amorphous HfO2 with 6.7 OH per nm², N atom (in C4H12HfN2; bonded to 2 C and Hf, and to Hf of the surface) of the adsorbed product of the step O-H* + O-Hf(NMe2)3* → (O)2Hf(NMe2)2* + HNMe2 (earlier: Hf(NMe2)4 binds at O-H and loses NMe2 as HNMe2), coverage 0.84 per nm² by HSE06 ΔSCF on r2SCAN+rVV10 geometries (remark: not checked against measurements; one small patch, and a learned potential made the glass; the product may have lower forms) → N 1s binding energy minus that of N bonded to 2 C and one Hf in Hf(NMe2)4 gas -0.66 eV
Si3N4 on the polar planes of GaN, N atom (bonded to 3 Si at 1.79 to 1.82 Å; 2.4 Å from the defect's centre; 5.0 Å into the amorphous Si3N4 from the interface at the Ga face (0001) of GaN) at an N vacancy (charge -1; 3.7 Å into the amorphous Si3N4 from the interface at the Ga face (0001) of GaN) in a stack by PBEsol ΔSCF on HSE06 geometries (remark: atoms' shifts narrowly missed their lab check; one small model of the interface; includes a wider rearrangement of the stack; atoms move off their sites; a lower structure may be missing) → change in the same atom's N 1s binding energy on introducing the defect -0.30 eV, initial-state term of ΔEB(N 1s) relative to the same atom in the defect-free model -0.04 eV, N 1s chemical shift due to final-state effects, relative to the same atom in the defect-free system -0.26 eV
α-cristobalite SiO2(101) surface with 4.9 single silanol groups per nm², N atom (in C12H31GaN3; bonded to 2 C and Ga; accepting an H bond from O) of reacted Ga(NEt2)3 (turned into C12H31GaN3 (with H from the slab, on O)), adsorbed at an areal density of 0.61/nm² by r2SCAN ΔSCF on r2SCAN+rVV10 geometries (remark: not checked against measurements; other products may be lower) → core-level N 1s binding-energy shift (relative to N bonded to 2 C and Ga in gaseous Ga(NEt2)3) 0.54 eV, initial-state part of the N 1s shift (relative to N bonded to 2 C and Ga in gaseous Ga(NEt2)3) 1.15 eV, final-state (screening) part of the N 1s shift (relative to N bonded to 2 C and Ga in gaseous Ga(NEt2)3) -0.61 eV
clean β-Si3N4(0001) slab, N atom (bonded to N, and to N and Si of the surface) of intact adsorbed N2O, adsorbed at an areal density of 0.67/nm² by PBEsol ΔSCF on r2SCAN+rVV10 geometries (remark: not checked against measurements; the surface is metastable, as it has a lower form; less sure, as electrons probably drifted into a level that the hole pulls down) → BE(N 1s) − BE(N 1s, N bonded to N in N2O gas) -1.13 eV
clean GaAs(110), N atom (bonded to 2 C and Ti; one of 2 alike) of intact adsorbed Ti(NMe2)4, adsorbed at an areal density of 0.74/nm² by r2SCAN ΔSCF on r2SCAN+rVV10 geometries (remark: not checked against measurements) → shift in nitrogen 1s binding energy from that of nitrogen bonded to 2 C and Ti in gaseous tetrakis(dimethylamino)titanium 0.46 eV, initial-state part of the N 1s shift (relative to N bonded to 2 C and Ti in gaseous Ti(NMe2)4) 2.00 eV, final-state (screening) part of the N 1s shift (relative to N bonded to 2 C and Ti in gaseous Ti(NMe2)4) -1.54 eV
SiO2 film on Si3N4, N atom (bonded to 3 Si at 1.66 to 1.80 Å; 2.6 Å from the defect's centre; 4.0 Å into the amorphous Si3N4 from the interface) at interstitial O (charge -2; 3.2 Å into the amorphous Si3N4 from the interface) in a stack by HSE06 ΔSCF (remark: atoms' shifts narrowly missed their lab check; one small model of the interface; not converged with the cell's size) → change in the same atom's N 1s binding energy on introducing the defect -1.22 eV